Within DFT-PBE, the (010) surface of MgCd3O4 (Amm2) (4.3 Å film) (remark: doubtful: it includes the strain energy of another functional's geometry) is found to have a surface formation energy of 1.95 J m⁻².